First-principles data

| Crystal | Symmetry | Method | Formation energy from the elements [eV atom⁻¹] |
|---|---|---|---|
| BaPdAs2 | Cmcm, no. 63 | r²SCAN+rVV10 | -0.94 |
| NaSr2Rh | R-3m | r²SCAN | -0.05 |
| MgTeO4 | P2/c, no. 13 | r²SCAN+rVV10 | -1.84 |
| ReAlSi | C2, no. 5 | r²SCAN+rVV10 | -0.48 |
| OsB | P-6m2, no. 187 | r²SCAN | -0.26 |
| AuSe6Br2 | P-1, no. 2 | rev-vdW-DF2 | -0.03 |
| PdIn3 | P4/mmm, no. 123 | r²SCAN | -0.25 |
| AsSBr | Pna2_1, no. 33 | HSE06+D3 | -0.30 |
| K7Li4Ca4Au4 | I4/mmm, no. 139 | r²SCAN | -0.35 |
| Na3LaOBr4 | P4/nmm | r²SCAN | -2.29 |
| Ca2TiO4 | Pnma, no. 62 | r²SCAN | -3.39 |
| PbSe2 | I4/mcm, no. 140 | r²SCAN+rVV10 | -0.42 |
| RhAuZn2 | P4/mmm, no. 123 | r²SCAN | -0.41 |
| ScMg3 | Pm-3n, no. 223 | r²SCAN | 0.15 |
| V3CoSi4 | R3 | PBEsol | -0.52 |
| LiWO3 | Pm-3m | r²SCAN | -2.19 |
| Cs3BO3 | Pbam | r²SCAN | -2.04 |
| Sc6IrAlSn | P-6, no. 174 | r²SCAN | -0.61 |
| CuAlGe2As4 | I-4, no. 82 | r²SCAN | -0.20 |
| LiBi(TeO3)2 | Pc | r²SCAN | -1.30 |
| BaOsN | P4/mmm, no. 123 | r²SCAN+D3 | -0.25 |
| BaIn6Ge2 | P4/mmm, no. 123 | r²SCAN | -0.18 |
| LiPCl6 | R-3 | r²SCAN+rVV10 | -1.02 |
| BaMo2N4 | P6_322, no. 182 | r²SCAN | -0.72 |
| Co3Ge2Si | P-62m, no. 189 | r²SCAN | -0.12 |
| Na7Cd | Fm-3m | PBE | -0.01 |
| BaYCuS3 | Cmcm, no. 63 | r²SCAN | -1.99 |
| CeAuIn | F-43m, no. 216 | r²SCAN | -0.69 |
| fresnoite (Ba2TiSi2O8) | - | r²SCAN | -3.29 |
| Li5Ir2GaSi2 | R-3m, no. 166 | r²SCAN | -0.48 |
| Mg2TaN3 | Imm2, no. 44 | r²SCAN | -1.31 |
| MgZn2TeO6 | R3 | r²SCAN | -1.75 |